Simulation summary

According to vdW-DF2, Ba2LaLi3O7 [Pmmm] has a cell volume per atom of 14.9 Å^3/atom.

At the PBE level, Fe4Co3Pt [Cmmm] (-1% uniaxial strain along [010]) shows a cell volume per atom of 12.1 Å^3/atom.